Calculated properties

Q: What does PBEsol give for ZnHfO3 in R3c?
A: The bulk modulus is 180 GPa.

Q: What does DD-RSH-CAM give for GaAsO4 in I41/amd?
A: The calculated smallest direct gap is 5.412 eV.

Q: What does r2SCAN+D3(BJ) give for KNa2LaI6 in R3 (under biaxial strain of +1.5% in the (0001) plane)?
A: The volume is 42.7 Å³/atom.

Q: What does HISS give for NaIr2 in Fd-3m?
A: The calculated band gap is 0.00 eV.